First-principles data

Within PBEsol, Mg$_2$Zn$_3$Se$_5$ (100) (space group I$\bar{4}$m2) (t$_{film}$ = 4.1 Å) is found to have an ionization potential (IP) of 6.01 eV. Within HSE06, a C atom occupying a N lattice site (C$_\text{N}$) (next to 5 In and 1 Sc) in ScInN$_2$ (space group Pmma) (1-in-16 replacement) is found to have a calculated maximum bandgap in the neighbourhood of the Fermi energy of 1.310 eV and a calculated HOMO-LUMO energy gap ΔE$_{HL}$ of 0.000 eV. Neutral O at an interstitial site (O$_\text{i}$) in CsScHgF$_6$ (space group P312) (27-atom simulation cell, with respect to the elemental phases) was studied in MACE-MPA-0 (machine-learned potential), where its E$_{form}$ equals 2.00 eV. Heusler MnRh$_2$Al (110) (t$_{film}$ = 6.3 Å) was studied in r²SCAN+rVV10, where its total magnetic moment per atom equals 1.14 μB/atom.